Relaxed structures from a DFT study of these cases:
- an O vacancy with added F near the interface of Al2O3 on Ga-terminated GaAs(001)
- an O vacancy near the interface of Al2O3 on Ga-terminated GaAs(001)

They can include metastable forms and reference structures, such as a clean host or a free molecule. Learned potentials proposed many of the starting structures, and made any amorphous part.

A periodic cell (Al56As48Ga56H2O94), relaxed in r2SCAN:
256
Lattice="11.3358 0 0 0 11.3358 0 -0.0466 0.1965 31.2178" pbc="T T T"
O 1.829 4.145 0.202
Ga 8.666 8.668 0.182
Ga 2.595 8.78 0.249
Ga 8.155 2.734 0.286
Ga 5.766 5.502 0.326
Ga 0.14 11.228 0.304
Ga 5.27 0.453 0.499
Ga 2.886 2.919 0.97
As 9.813 4.287 1.392
As 1.257 7.138 1.472
As 7.049 7.266 1.473
As 4.098 10.057 1.708
As 9.898 10.061 1.729
As 1.338 1.355 1.874
As 6.958 1.456 1.886
As 4.373 4.45 1.974
Ga 8.467 5.765 2.91
Ga 11.239 2.982 2.986
Ga 2.705 5.866 3.043
Ga 5.623 8.629 3
Ga 11.316 8.553 3.042
Ga 8.471 0.063 3.192
Ga 2.791 0.051 3.276
Ga 5.723 2.989 3.337
As 1.342 4.376 4.439
As 9.863 7.16 4.428
As 9.866 1.593 4.492
As 4.18 7.262 4.451
As 7.016 9.99 4.516
As 4.213 1.545 4.596
As 7.155 4.47 4.558
As 1.336 9.966 4.561
Ga 11.291 0.15 5.9
Ga 2.771 3.002 5.925
Ga 11.295 5.797 5.885
Ga 5.624 5.858 5.883
Ga 8.476 8.59 5.894
Ga 5.655 0.132 5.961
Ga 8.515 3.007 5.958
Ga 2.816 8.639 5.952
As 1.372 1.566 7.327
As 7.074 1.591 7.33
As 4.222 4.433 7.3
As 1.384 7.218 7.315
As 7.041 7.239 7.335
As 9.879 10.062 7.296
As 9.915 4.414 7.36
As 4.218 10.078 7.351
Ga 8.502 0.174 8.726
Ga 5.65 3.026 8.729
Ga 2.83 5.854 8.736
Ga -0.013 8.672 8.722
Ga 2.812 0.177 8.758
Ga -0.011 2.996 8.759
Ga 8.474 5.833 8.751
Ga 5.653 8.688 8.753
As 4.245 1.613 10.139
As 1.412 4.442 10.119
As 9.9 7.268 10.135
As 7.084 10.117 10.129
As 9.907 1.582 10.166
As 7.052 4.444 10.175
As 4.227 7.297 10.159
As 1.401 10.081 10.162
Ga 5.687 0.205 11.546
Ga 2.83 3.056 11.527
Ga 0.021 5.874 11.533
Ga 8.489 8.701 11.54
Ga 0.002 0.172 11.584
Ga 8.496 3.025 11.57
Ga 5.66 5.923 11.586
Ga 2.83 8.704 11.626
As 1.454 1.621 12.926
As 4.171 4.536 12.931
As 9.954 4.461 12.935
As 7.079 1.622 12.989
As 1.394 7.257 13.013
As 7.072 7.37 13
As 9.916 10.062 12.98
As 4.299 10.156 12.982
Ga 0.054 3.032 14.322
Ga 5.625 3.158 14.261
Ga 8.575 5.958 14.297
Ga 8.504 0.14 14.364
Ga 2.907 0.27 14.374
Ga 0.054 8.732 14.443
Ga 2.836 5.917 14.502
Ga 5.595 8.722 14.511
As 7.076 4.586 15.582
As 9.967 1.581 15.708
As 1.611 10.08 15.733
As 4.254 1.859 15.768
As 1.365 4.366 15.888
As 9.959 7.229 15.912
As 4.088 7.426 15.932
As 7.103 10.218 15.916
Ga 8.432 3.064 16.82
Ga 0.366 0.377 16.909
Ga 5.752 6.078 17.001
Ga 5.92 0.719 17.081
Ga 10.927 5.353 17.249
Ga 8.368 8.536 17.215
Ga 2.674 2.923 17.436
O 6.883 7.513 17.707
Ga 2.063 8.316 17.726
O 7.257 1.958 17.839
O 9.531 4.084 17.93
O 1.7 1.349 17.954
H 5.405 5.279 18.29
O 4.802 0.429 18.482
O 0.155 10.775 18.615
O 3.032 3.948 18.963
O 0.064 5.26 19.018
O 9.016 8.921 18.956
O 2.699 9.917 19.071
O 4.516 7.762 19.227
Al 1.77 11.399 19.208
Al 6.286 7.855 19.314
Al 10.523 9.66 19.541
Al 7.437 2.271 19.565
Al 10.144 3.963 19.632
Al 4.181 9.529 19.939
O 9.156 2.26 19.994
O 6.091 9.501 20.012
Al 5.085 0.878 20.083
O 6.512 3.679 20.066
Al 1.416 4.788 20.153
O 0.333 3.173 20.283
O 2.052 6.612 20.345
O 7.448 6.883 20.285
O 6.83 0.769 20.35
Al 4.212 3.961 20.372
O 10.859 8.161 20.448
Al 3.747 6.934 20.635
Al 9.001 7.746 20.729
O 9.031 4.827 20.802
Al 7.178 5.165 20.81
O 1.785 0.823 20.857
O 4.322 2.232 20.923
O 4.926 5.605 20.925
O 10.308 10.796 20.915
O 4.191 11.047 21.043
Al 7.061 10.469 21.144
Al 9.662 1.083 21.153
O 2.697 4.294 21.349
Al 0.643 7.074 21.327
O 3.866 8.532 21.435
O 8.305 9.193 21.537
Al 0.904 2.198 21.58
O 0.22 5.363 21.599
Al 3.272 1.1 21.906
O 8.48 0.314 22.252
O 9.611 7.032 22.312
O 10.719 1.716 22.44
Al 9.921 5.218 22.382
Al 9.475 10.123 22.438
O 6.871 5.149 22.574
Al 4.895 9.209 22.679
O 6.219 10.443 22.752
O 2.102 2.412 22.867
O 3.42 6.407 23.008
O 0.976 7.663 23.006
O 6.007 7.81 23.018
Al 2.917 4.587 23.051
Al 5.306 6.021 23.115
O 6.583 1.992 23.302
O 8.997 3.688 23.266
O 3.901 0.593 23.508
Al 7.214 3.684 23.508
O 4.596 4.247 23.507
O 10.672 9.604 23.577
Al 7.478 0.308 23.743
Al 10.639 7.43 23.849
Al 9.816 2.277 23.911
Al 2.554 7.701 23.864
O 3.617 9.225 23.915
O 10.654 5.644 24.05
Al 7.213 8.525 24.121
O 8.272 9.998 24.211
Al 5.226 1.449 24.282
O 1.426 0.555 24.428
Al 1.515 2.438 24.619
O 1.989 4.296 24.557
Al 0.33 10.573 24.68
Al 2.968 10.774 24.653
O 8.71 1.24 24.81
O 8.695 7.653 24.776
O 11.106 2.904 24.915
O 5.316 6.181 24.943
O 6.388 0.339 25.223
O 6.776 4.073 25.156
Al 4.975 4.361 25.287
O 1.66 9.621 25.282
Al 10.802 4.615 25.419
O 4.612 2.547 25.467
O 2.2 7.023 25.536
Al 9.46 9.258 25.483
O 10.947 8.007 25.626
O 6.153 8.842 25.604
O 10.445 10.71 25.909
O 3.972 11.329 26.032
Al 2.189 5.289 26.065
O 9.336 5.015 26.349
Al 5.8 7.19 26.272
Al 7.766 1.059 26.439
O 2 2.239 26.411
Al 1.247 8.292 26.363
Al 5.632 10.39 26.409
Al 8.903 6.983 26.543
Al 3.684 1.692 26.646
O 3.774 4.758 26.566
Al 7.541 4.455 26.717
O 0.563 5.041 26.758
O 7.273 6.379 26.825
O 7.896 2.683 27.044
O 8.809 8.825 27.086
O 4.581 7.131 27.53
Al 10.475 11.004 27.633
O 6.651 11.396 27.618
Al 0.827 2.207 27.803
O 6.013 4.401 27.824
O 9.022 0.614 27.862
O 2.06 8.849 27.863
O 4.814 9.719 27.877
O 0.666 0.454 28.028
O 10.628 3.051 28.019
O 9.881 6.82 28.025
Al 10.341 5.067 28.119
O 4.345 1.626 28.25
Al 4.474 5.432 28.204
Al 3.745 8.4 28.436
Al 8.965 2.569 28.46
O 10.982 9.584 28.511
O 8.583 4.422 28.764
Al 9.602 8.465 28.778
Al 4.799 11.227 28.776
O 2.902 5.366 28.904
Al 1.407 10.257 28.93
O 1.833 2.764 29.141
Al 7.656 11.393 29.247
Al 6.901 4.787 29.302
O 3.001 11.224 29.283
Al 3.12 1.652 29.557
O 0.049 5.266 29.587
Al 1.683 4.537 29.74
O 5.589 5.936 29.714
O 8.403 9.781 29.713
O 8.236 1.794 29.915
O 3.583 8.399 30.127
O 5.98 11.385 30.089
H 10.786 0.899 30.358
O 9.764 7.676 30.482
O 1.171 10.084 30.71
O 6.899 4.224 30.958
O 3.944 1.947 31.057
Ga 10.852 6.219 31.145

A periodic cell (Al56As48Ga56H2O94, charge +2), relaxed in r2SCAN:
256
Lattice="11.3358 0 0 0 11.3358 0 -0.0466 0.1965 31.2178" pbc="T T T"
Ga 8.707 8.684 0.15
O 1.913 4.199 0.192
Ga 8.211 2.752 0.291
Ga 5.821 5.502 0.345
Ga 2.645 8.814 0.253
Ga 0.175 11.248 0.305
Ga 5.323 0.48 0.517
Ga 2.924 2.944 0.972
As 9.851 4.317 1.396
As 1.294 7.168 1.476
As 7.084 7.289 1.471
As 4.129 10.089 1.723
As 9.917 10.076 1.72
As 1.364 1.384 1.873
As 6.998 1.489 1.9
As 4.409 4.465 1.991
Ga 8.484 5.779 2.912
Ga 11.253 2.996 2.989
Ga 2.72 5.874 3.041
Ga 5.639 8.639 2.997
Ga 11.325 8.566 3.04
Ga 8.485 0.066 3.192
Ga 2.799 0.069 3.281
Ga 5.739 2.998 3.356
As 1.345 4.39 4.448
As 9.866 7.174 4.441
As 9.867 1.604 4.495
As 4.182 7.275 4.454
As 7.017 10.001 4.525
As 4.214 1.556 4.613
As 7.161 4.488 4.576
As 1.333 9.982 4.568
Ga 11.272 0.154 5.899
Ga 2.753 3.004 5.931
Ga 11.281 5.794 5.89
Ga 5.605 5.863 5.884
Ga 8.459 8.591 5.899
Ga 5.64 0.128 5.967
Ga 8.502 3.003 5.961
Ga 2.802 8.637 5.95
As 1.339 1.57 7.341
As 7.049 1.59 7.346
As 4.192 4.441 7.313
As 1.363 7.218 7.326
As 9.849 10.073 7.307
As 9.889 4.409 7.377
As 7.008 7.244 7.352
As 4.193 10.074 7.367
Ga 2.764 0.163 8.749
Ga 8.457 0.163 8.741
Ga 5.605 3.022 8.721
Ga 2.783 5.839 8.749
Ga 8.425 5.817 8.745
Ga 11.285 8.668 8.707
Ga 11.275 2.977 8.776
Ga 5.612 8.681 8.771
As 4.183 1.607 10.132
As 1.35 4.429 10.149
As 9.846 7.27 10.118
As 9.846 1.565 10.21
As 6.996 4.429 10.191
As 4.169 7.289 10.191
As 1.343 10.074 10.175
As 7.035 10.112 10.171
Ga 5.611 0.22 11.539
Ga 2.755 3.009 11.526
Ga 11.255 5.864 11.517
Ga 8.452 8.673 11.544
Ga 11.261 0.126 11.605
Ga 8.411 3.002 11.595
Ga 5.597 5.898 11.588
Ga 2.749 8.693 11.629
As 4.097 4.492 12.929
As 9.844 4.487 12.948
As 1.354 1.592 12.958
As 6.973 1.607 13.034
As 1.266 7.256 13.031
As 7.05 7.321 13.012
As 4.213 10.159 12.984
As 9.851 10.007 13.051
Ga 11.26 3.048 14.284
Ga 5.522 3.151 14.315
Ga 2.832 0.269 14.379
Ga 2.652 5.817 14.401
Ga 8.486 5.911 14.407
Ga 5.648 8.783 14.398
Ga 8.39 11.423 14.369
Ga 11.2 8.57 14.558
As 9.792 1.625 15.621
As 6.94 4.58 15.702
As 4.17 7.279 15.659
As 4.131 1.833 15.799
As 1.388 10.128 15.767
As 1.239 4.361 15.895
As 7.027 10.147 15.983
As 9.769 7.139 16.166
Ga 0.11 0.481 16.915
Ga 8.208 2.948 16.898
Ga 2.995 8.842 17.014
Ga 5.736 0.599 17.083
Ga 5.63 6.072 17.151
Ga 2.501 2.872 17.39
Ga 10.782 5.13 17.377
Ga 8.116 8.484 17.495
O 6.957 1.911 17.92
O 1.407 1.468 17.966
O 9.369 3.929 17.995
O 6.55 7.5 18.072
H 4.918 5.158 18.197
O 4.545 0.145 18.372
O 10.734 11.291 18.523
O 3.476 8.712 18.688
O 2.879 3.789 19.037
O 0.098 4.671 19.105
O 8.989 8.983 19.073
Al 0.865 0.706 19.511
Al 10.743 9.835 19.528
Al 9.996 3.549 19.639
Al 7.071 2.111 19.68
O 1.314 10.249 19.68
Al 6.158 7.569 19.826
Al 4.857 0.423 19.996
O 8.717 2.2 20.127
O 6.284 3.737 20.109
Al 1.571 4.694 20.12
Al 2.885 9.575 20.065
O 11.084 2.129 20.182
Al 4.373 3.723 20.157
O 6.585 0.491 20.314
O 7.716 6.761 20.324
O 10.935 8.234 20.251
O 5.055 6.348 20.462
O 1.755 6.435 20.506
Al 9.144 7.822 20.592
O 5.958 9.172 20.565
O 4.346 2.013 20.724
Al 7.4 5.083 20.843
O 9.148 4.595 20.866
O 1.759 1.176 21.011
O 10.39 10.829 20.994
Al 9.737 1.153 21.117
Al 3.452 6.603 21.13
O 3.84 10.818 21.084
Al 7.154 10.352 21.235
O 3.234 4.591 21.276
O 3.382 8.379 21.295
Al 0.503 7.301 21.392
O 0.458 4.205 21.648
O 8.446 9.069 21.693
Al 0.746 2.426 21.781
Al 3.243 1.218 21.934
O 10.172 6.776 22.001
O 8.442 0.28 22.159
Al 4.816 9.225 22.161
Al 10.166 4.941 22.376
O 6.874 5.148 22.525
Al 9.557 10.184 22.484
O 10.681 1.669 22.631
O 6.279 10.338 22.843
O 2.284 2.664 22.899
O 5.923 7.828 22.936
O 3.518 6.415 22.973
O 1.061 7.657 23.03
Al 3.061 4.42 23.1
O 6.68 2.051 23.296
Al 5.439 6.108 23.279
O 4.047 0.71 23.427
O 9.078 3.721 23.358
Al 7.287 3.736 23.547
O 4.74 4.304 23.595
O 3.702 9.316 23.643
O 10.789 9.666 23.585
Al 7.588 0.402 23.75
Al 2.67 7.813 23.839
Al 10.752 7.344 23.936
Al 6.999 8.904 23.891
O 10.879 5.553 23.978
Al 9.886 2.319 24.059
O 8.37 10.079 24.194
O 1.596 0.633 24.323
Al 5.328 1.517 24.306
Al 3.139 10.813 24.519
O 2.12 4.36 24.629
O 9 7.669 24.619
Al 0.49 10.649 24.63
Al 1.65 2.504 24.688
O 8.778 1.269 24.862
O 11.237 2.93 24.982
O 5.393 6.242 25.031
O 6.481 0.406 25.217
O 6.895 4.153 25.181
O 1.833 9.656 25.175
Al 5.105 4.407 25.406
Al 9.604 9.308 25.363
O 4.714 2.595 25.509
Al 10.972 4.647 25.455
O 2.391 7.101 25.508
O 11.143 8.003 25.636
O 6.208 8.942 25.551
O 10.615 10.756 25.87
O 4.077 11.37 25.948
Al 2.323 5.387 26.108
O 9.484 5.07 26.315
Al 5.957 7.299 26.29
Al 1.414 8.367 26.328
O 2.101 2.244 26.439
Al 5.713 10.468 26.41
Al 7.846 1.104 26.476
Al 9.071 7.069 26.46
O 3.872 4.805 26.63
Al 3.78 1.695 26.656
Al 7.692 4.544 26.738
O 0.697 5.129 26.785
O 7.439 6.474 26.758
O 7.994 2.743 27.042
O 8.946 8.892 26.979
O 4.727 7.217 27.548
Al 10.565 11.036 27.599
O 6.745 11.446 27.618
O 9.122 0.66 27.848
Al 0.912 2.252 27.828
O 6.122 4.515 27.786
O 2.163 8.931 27.84
O 4.885 9.793 27.865
O 0.741 0.505 28.045
O 10.721 3.117 28.018
O 9.971 6.884 27.995
Al 10.434 5.145 28.12
Al 4.563 5.527 28.229
O 4.433 1.637 28.258
Al 3.834 8.462 28.437
Al 9.062 2.617 28.457
O 11.061 9.633 28.508
O 8.658 4.493 28.724
Al 9.683 8.513 28.742
Al 4.856 11.252 28.827
O 2.964 5.506 28.898
Al 1.472 10.305 28.941
O 1.939 2.844 29.132
Al 7.734 11.431 29.247
Al 6.98 4.833 29.301
O 3.062 11.274 29.31
Al 3.196 1.704 29.564
O 0.121 5.324 29.595
Al 1.772 4.625 29.732
O 5.652 5.959 29.734
O 8.464 9.8 29.672
O 8.314 1.837 29.905
O 3.655 8.479 30.126
O 6.061 11.413 30.11
H 10.826 0.923 30.361
O 9.815 7.704 30.459
O 1.222 10.115 30.718
O 6.967 4.244 30.946
O 4.008 1.983 31.071
Ga 10.9 6.262 31.146

A periodic cell (Al56As48Ga56H2O94, charge +1, net moment 1 μB), relaxed in r2SCAN:
256
Lattice="11.3358 0 0 0 11.3358 0 -0.0466 0.1965 31.2178" pbc="T T T"
O 1.807 4.143 0.215
Ga 8.659 8.67 0.194
Ga 8.143 2.737 0.297
Ga 5.751 5.512 0.337
Ga 2.587 8.78 0.253
Ga 0.132 11.226 0.308
Ga 5.259 0.455 0.503
Ga 2.875 2.919 0.973
As 9.807 4.285 1.395
As 1.255 7.135 1.478
As 7.046 7.265 1.482
As 4.094 10.053 1.711
As 9.895 10.058 1.738
As 1.334 1.349 1.877
As 6.953 1.448 1.891
As 4.365 4.447 1.979
Ga 8.464 5.76 2.911
Ga 11.235 2.977 2.983
Ga 2.7 5.86 3.046
Ga 11.314 8.548 3.043
Ga 5.619 8.626 3.002
Ga 8.468 0.058 3.196
Ga 2.788 0.045 3.276
Ga 5.72 2.984 3.334
As 1.341 4.365 4.441
As 9.864 7.151 4.429
As 9.868 1.585 4.494
As 4.181 7.253 4.453
As 7.017 9.982 4.52
As 4.214 1.535 4.593
As 7.155 4.46 4.558
As 1.337 9.956 4.562
Ga 11.293 0.139 5.894
Ga 2.775 2.99 5.917
Ga 5.626 5.848 5.878
Ga 11.296 5.786 5.88
Ga 2.818 8.629 5.949
Ga 8.479 8.579 5.888
Ga 5.657 0.124 5.955
Ga 8.517 2.999 5.953
As 1.383 1.549 7.323
As 7.08 1.578 7.327
As 4.23 4.415 7.296
As 1.388 7.203 7.312
As 7.048 7.224 7.332
As 9.885 10.047 7.294
As 4.226 10.065 7.348
As 9.92 4.401 7.359
Ga 2.822 0.16 8.749
Ga 8.509 0.16 8.712
Ga 0.001 2.978 8.743
Ga 5.662 3.013 8.722
Ga 2.836 5.834 8.718
Ga 8.481 5.82 8.742
Ga -0.007 8.654 8.713
Ga 5.663 8.675 8.739
As 4.261 1.593 10.134
As 1.422 4.423 10.111
As 9.909 7.25 10.136
As 4.239 7.272 10.14
As 7.098 10.099 10.123
As 9.923 1.561 10.152
As 7.068 4.429 10.176
As 1.414 10.058 10.156
Ga 5.712 0.191 11.531
Ga 2.851 3.043 11.504
Ga 8.529 3.011 11.55
Ga 0.025 5.845 11.522
Ga 8.505 8.689 11.532
Ga 0.011 0.148 11.563
Ga 5.67 5.91 11.568
Ga 2.845 8.668 11.597
As 1.456 1.613 12.897
As 9.977 4.437 12.95
As 4.185 4.527 12.919
As 4.323 10.105 12.948
As 7.123 1.605 12.964
As 1.413 7.221 13.007
As 7.095 7.346 12.997
As 9.941 10.037 12.985
Ga 5.664 3.144 14.202
Ga 2.934 0.251 14.268
Ga 0.099 3.027 14.339
Ga 8.59 5.93 14.301
Ga 8.533 0.126 14.353
Ga 0.014 8.613 14.433
Ga 2.78 5.831 14.5
Ga 5.659 8.726 14.486
As 4.308 1.775 15.631
As 7.082 4.561 15.584
As 1.528 10.132 15.643
As 9.997 1.567 15.708
As 4.172 7.319 15.881
As 7.133 10.222 15.913
As 1.427 4.292 15.962
As 9.958 7.185 15.957
Ga 8.463 3.052 16.811
Ga 0.38 0.414 16.965
Ga 5.953 0.746 17.052
Ga 5.848 6.057 17.066
Ga 3.363 9.402 17.11
Ga 8.377 8.562 17.231
Ga 10.953 5.296 17.269
Ga 2.913 2.793 17.393
O 6.871 7.576 17.718
O 7.286 1.97 17.831
O 9.549 4.067 17.938
O 1.77 1.324 17.953
O 4.779 0.658 18.43
H 5.582 5.376 18.422
O 0.224 10.755 18.64
O 3.578 3.757 18.757
O 9.02 8.977 18.945
O 2.823 9.944 18.951
O 0.033 5.291 19.059
Al 1.824 11.402 19.222
O 4.481 7.713 19.329
Al 6.25 7.829 19.34
Al 7.414 2.274 19.562
Al 10.507 9.711 19.56
Al 10.105 3.966 19.658
O 9.13 2.286 20.011
Al 4.182 9.469 20.012
O 6.063 9.498 20.003
Al 5.069 0.909 20.068
O 6.478 3.678 20.096
O 6.815 0.76 20.328
O 0.313 3.222 20.336
Al 4.383 3.924 20.311
Al 1.275 4.901 20.312
O 7.459 6.897 20.289
O 1.978 6.679 20.395
O 10.834 8.211 20.459
Al 8.99 7.776 20.741
O 9.01 4.839 20.828
Al 7.141 5.192 20.838
Al 3.691 6.889 20.784
O 1.777 0.823 20.872
O 10.28 10.842 20.918
O 4.366 2.229 21.01
O 5.006 5.622 20.983
O 4.144 11.06 20.968
Al 7.025 10.472 21.145
Al 9.62 1.112 21.182
O 2.75 4.335 21.178
Al 0.583 7.153 21.392
O 3.827 8.555 21.508
O 8.289 9.221 21.531
Al 0.879 2.186 21.59
O 0.192 5.412 21.685
Al 3.285 1.098 21.896
O 8.447 0.335 22.266
O 9.615 7.065 22.321
Al 9.863 5.236 22.43
O 10.703 1.725 22.457
Al 9.447 10.149 22.455
O 6.899 5.151 22.61
O 6.175 10.453 22.744
O 2.107 2.524 22.836
Al 4.892 9.183 22.756
O 3.388 6.39 22.89
Al 2.891 4.468 22.956
O 6.018 7.798 23.024
Al 5.295 5.986 23.072
O 0.953 7.698 23.054
O 6.558 1.985 23.318
O 8.977 3.685 23.289
O 3.871 0.573 23.492
Al 7.192 3.671 23.532
O 4.577 4.234 23.459
O 10.665 9.657 23.578
Al 7.457 0.317 23.759
Al 2.559 7.663 23.847
Al 9.804 2.283 23.938
Al 10.613 7.444 23.898
O 3.6 9.198 23.973
O 10.604 5.661 24.083
Al 7.219 8.508 24.14
O 8.253 9.997 24.206
Al 5.194 1.429 24.288
O 1.407 0.606 24.382
O 2.004 4.318 24.533
Al 1.506 2.478 24.631
Al 0.307 10.628 24.689
Al 2.944 10.779 24.663
O 8.691 1.245 24.824
O 8.707 7.66 24.785
O 11.095 2.93 24.922
O 5.229 6.183 24.903
O 6.368 0.336 25.23
O 6.716 4.074 25.164
Al 4.913 4.361 25.255
O 1.632 9.699 25.329
O 4.548 2.551 25.432
Al 10.762 4.629 25.45
O 2.195 7.041 25.522
Al 9.455 9.277 25.506
O 10.948 8.047 25.639
O 6.13 8.837 25.593
O 10.417 10.744 25.919
O 3.964 11.347 26.021
Al 2.174 5.303 26.052
Al 5.739 7.182 26.241
O 1.975 2.252 26.416
O 9.296 5.019 26.372
Al 1.251 8.323 26.359
Al 5.62 10.388 26.416
Al 7.752 1.062 26.459
Al 3.66 1.703 26.649
O 3.754 4.758 26.571
Al 8.852 6.991 26.565
Al 7.492 4.455 26.72
O 0.551 5.061 26.752
O 7.219 6.378 26.779
O 7.876 2.692 27.051
O 8.779 8.831 27.092
O 4.553 7.13 27.526
Al 10.463 11.022 27.649
O 6.641 11.393 27.621
Al 0.809 2.22 27.816
O 5.998 4.401 27.849
O 9.007 0.627 27.876
O 2.05 8.851 27.872
O 4.793 9.724 27.873
O 0.655 0.467 28.038
O 10.608 3.064 28.023
O 9.833 6.825 28.04
Al 10.304 5.075 28.147
O 4.331 1.629 28.247
Al 4.464 5.434 28.217
Al 3.732 8.401 28.443
Al 8.946 2.578 28.472
O 10.965 9.592 28.51
O 8.57 4.424 28.797
Al 9.585 8.477 28.792
Al 4.781 11.228 28.781
O 2.9 5.367 28.927
Al 1.395 10.261 28.935
O 1.821 2.773 29.148
Al 6.887 4.784 29.327
O 2.987 11.23 29.287
Al 7.641 11.397 29.26
Al 3.108 1.659 29.561
O 0.038 5.28 29.592
O 5.586 5.95 29.724
O 8.392 9.785 29.722
Al 1.671 4.544 29.752
O 8.218 1.798 29.925
O 3.583 8.405 30.134
O 5.964 11.386 30.091
H 10.773 0.896 30.364
O 9.762 7.685 30.493
O 1.161 10.08 30.713
O 6.876 4.222 30.98
O 3.935 1.95 31.06
Ga 10.845 6.227 31.156
